First-principles data

* HfBeTe in Cmcm: r2SCAN+rVV10 shear modulus 39 GPa, Young's modulus 95 GPa
* ZnMgSiO4 in Pnma: r²SCAN net magnetic moment 0.00 μB/atom
* AlMo2Si3(2-1-12) surface in P3112: r²SCAN surface energy 2.18 J/m2
* Al5GaMgSc in P4/mmm: PBEsol bulk modulus 79 GPa
* ThBiEr2O4 in P4/mmm: r²SCAN shear modulus 45 GPa, Young's modulus 118 GPa
* Mo5TaHgY9O32 in P2: PBEsol density 6.05 g/cm³, energy above competing phases 25 meV/atom
* Tm3As2S3 in I4/mmm, wavelength: 1064, thickness: 10: r²SCAN yellowness b* 15, chroma C* 19, share of sunlight that a flat surface absorbs 48 %, transmittance of daylight through a film 10 nm thick 71 %, width of the hyperbolic range of photon energy 1.64 eV, contrast of the reflectance between polarisations at 1064 nm 66 points
* spinel CoFe2S4 in Fd-3m: r²SCAN bulk modulus 57 GPa
* Ag2Al7 in P-31m: r²SCAN shear modulus 38 GPa, Young's modulus 100 GPa
* Ge3Sb4Te3 in R3m: HSE06 theoretical band gap 0.19 eV
* MgSb2Te2Se2 in R-3m: r2SCAN+rVV10 density 5.72 g/cm³, energy above competing phases 39 meV/atom, cohesive energy 3.05 eV/atom
* NbScTe3 in R3m: PBEsol bulk modulus 31 GPa
* gold monoselenide (AuSe) in C2/m: r2SCAN with spin-orbit coupling inversion energy by r2SCAN (negative if inverted) 1.31 eV
* LaSbSiO6 in P312, temperature: 300: Boltzmann equation in r2SCAN mean lattice thermal conductivity at 300 K by the Boltzmann equation in r2SCAN 8.94 W/(m K), lattice thermal conductivity in r2SCAN at 300 K in the worst direction 7.60 W/(m K), ratio of the best direction's lattice thermal conductivity to the worst's at 300 K by the Boltzmann equation in r2SCAN 1.27, mean width of the phonons, as a share of their frequency, at 300 K by the Boltzmann equation in r2SCAN 1.14 %, share of the lattice thermal conductivity that is tunnelling between modes at 300 K by the Boltzmann equation in r2SCAN 2.18 %
* CdPbP8 in P4/nmm, temperature: 300: Boltzmann equation in PET-MAD, on a structure that the potential relaxed and DFT didn't mean lattice thermal conductivity at 300 K by the Boltzmann equation in a learned potential 2.06 W/(m K), lattice thermal conductivity in its best direction at 300 K by the Boltzmann equation in a learned potential 2.69 W/(m K), lattice thermal conductivity in its worst direction at 300 K by the Boltzmann equation in a learned potential 0.79 W/(m K), ratio of the best direction's lattice thermal conductivity to the worst's at 300 K by the Boltzmann equation in a learned potential 3.39, mean lattice thermal conductivity with one isotope of each element at 300 K by the Boltzmann equation in a learned potential 2.06 W/(m K), mean width of the phonons, as a share of their frequency, at 300 K by the Boltzmann equation in a learned potential 2.04 %
* Sc2ZrRu3 in P4/mmm: r²SCAN net magnetic moment 0.00 μB/atom
* TaInO2F4 in P21/c: HSE06 volume 15.0 Å³/atom
* NaMg5CdInO8 in Immm: r²SCAN net magnetic moment 0.00 μB/atom
* NbTiDyCaO4N2 in Pc: HSE06 (remark: 4f levels left out) theoretical band gap 2.68 eV
* IrPSe in P213, wavelength: 430, thickness: 400, diameter: 20, bias: 0.8, gap: HSE06, bands: semilocal: a photodiode's simulation (drift-diffusion, with HSE06's gap and AMSET on r2SCAN's bands) photodiode bandwidth 24.67 GHz, quantum efficiency at 430 nm 87 %, bandwidth-efficiency product 21.46 GHz, saturation current density 10522.7 A/cm²
* CrRhF6 in R-3, start: r²SCAN: G0W0@r2SCAN band gap by G0W0 from r2SCAN 3.91 eV, least direct gap within one spin by G0W0 from r2SCAN 3.97 eV, splitting of the conduction edge between the spins by G0W0 from r2SCAN 0.19 eV, splitting of the valence edge between the spins by G0W0 from r2SCAN 0.48 eV
* MnCoB2 in Pmc21: r²SCAN density 7.01 g/cm³, energy above competing phases 63 meV/atom, cohesive energy 5.40 eV/atom, states at Fermi level 0.39 per eV per atom
* W2Na3O7 in Cmc21: r2SCAN+rVV10, from the optical spectrum plasma energy of the free electrons 2.82 eV
* LiAl4O5(OH)3 in R3m: HSE06 theoretical least direct gap 7.45 eV
* RbGdTi2O6 in Cmc21: HSE06, of the electrons alone, at long wavelengths refractive index 2.089, birefringence 0.125
* SrPbTi2O6 in I4mm, (110) surface: r2SCAN+rVV10 surface energy 1.24 J/m2
* HgSn8 in Pmm2: r2SCAN+rVV10 net magnetic moment 0.00 μB/atom
* NiV4B4 in Immm: r²SCAN density 6.13 g/cm³, energy above competing phases 61 meV/atom, cohesive energy 6.10 eV/atom, states at Fermi level 0.51 per eV per atom
* Na3Te2I in P63/mmc: r2SCAN+rVV10 shear modulus 10 GPa, Young's modulus 24 GPa
* Al6Fe7 in P-1: r²SCAN largest atomic moment 2.77 μB, magnetisation 0.00 T, size of the spin polarisation at Fermi level 0.00 %, lead of parallel spins over the best other order -4 meV per magnetic atom
* SnAl2Ga3KP6 in P63mc: HSE06 free path beyond which half of the heat is carried at 300 K by the Boltzmann equation in HSE06 48.2 nm, mean lattice thermal conductivity with one isotope of each element at 300 K by the Boltzmann equation in HSE06 12.49 W/(m K), share of the heat-carrying phonons' scattering that is by four-phonon collisions at 300 K by the Boltzmann equation in HSE06 12.4 %
* Y4AsTe3 in Pm-3m: r²SCAN contrast of the reflectance between polarisations at 555 nm 0 points